First-principles data

## GaCoMnNb in I-4m2
HSE06 results
calculated energy gap: 0.00 eV

## alpha-Cu2P2O7 in C2/c
HSE06 results
calculated energy gap: 4.33 eV

## AuSr8Sb5 in I-4
HSE06 results
calculated energy gap: 1.23 eV

## Ca2Pd2Si in C2/c
HSE06 results
calculated energy gap: 0.00 eV

## C8H14ClN3O4 in P-1
HSE06 results
calculated energy gap: 4.75 eV

## FrNH2 in P21/m
r²SCAN results
calculated energy gap: 1.94 eV

## PuRb5O4 in P-1
HSE06 results
calculated energy gap: 0.22 eV

## ZnSbO2Br in P21/m
HSE06 results
calculated energy gap: 3.55 eV

## URb4S5 in I4
HSE06 results
calculated energy gap: 2.21 eV

## C5H13N3O4S in P-1
r²SCAN+rVV10 results
calculated energy gap: 3.41 eV

## C18H17N3 in P-1
HSE06 results
calculated energy gap: 2.31 eV

## HfCuRbTeS2 in Cmcm
r²SCAN+rVV10 results
calculated energy gap: 0.07 eV

## BaSr4Ca2 in C2/m
r²SCAN results
calculated energy gap: 0.00 eV

## Ni9Ca5P7 in P-6
r²SCAN results
calculated energy gap: 0.00 eV

## UAgLiCl6 in P-31c
r²SCAN+U results
calculated energy gap: 1.68 eV

## Li2AgScF6 in R3
HSE06 results
calculated energy gap: 5.38 eV

## 10H-ZnS in P63mc
GW (G0W0@r²SCAN) results
calculated energy gap: 3.68 eV
experimental value: ZnS (phase not stated): band gap 3.7 eV (298 K)

## CrInBi2O6 in P21/c
HSE06 results
calculated energy gap: 2.81 eV

## C2H2AgN7O4 in P212121
HSE06 results
calculated energy gap: 4.07 eV

## Pr2RhNpO8 in P-1
HSE06 results
remark: 4f levels left out
calculated energy gap: 1.63 eV

## Al2Co3Y in P6/mmm
r²SCAN results
calculated energy gap: 0.00 eV

## Cd2Rb2Po2S in C2/m
HSE06 results
calculated energy gap: 1.68 eV

## IrCa2SrO5 in Immm
HSE06 results
calculated energy gap: 0.95 eV

## MnSbS2Cl in Pnma
HSE06 results
calculated energy gap: 2.55 eV

## LiNa3I4 in Cmmm
HSE06 results
calculated energy gap: 4.85 eV

## Zn2VO9P2 in I4cm
HSE06 results
calculated energy gap: 4.73 eV

## SrAu2Zn3 in C2/m
r²SCAN results
calculated energy gap: 0.00 eV

## TiV2O6 in C2/m
HSE06 results
calculated energy gap: 2.22 eV

## In5Pd7 in C2/m
r²SCAN results
calculated energy gap: 0.00 eV

## CoYbCsO3 in Cmcm
HSE06 results
calculated energy gap: 3.52 eV

## V2BeO6 in C2/c
HSE06 results
calculated energy gap: 4.08 eV

## Ga2Rh3Mg in P6/mmm
r²SCAN results
calculated energy gap: 0.00 eV